At the r²SCAN level, trigonal In2AlP3 (space group P3m1, #156) (same cell size and shape as In2AlAs3) shows a mean nearest-neighbour distance of 2.538 Å and an average distance from the P site to its 4 nearest neighbors of 2.584 Å.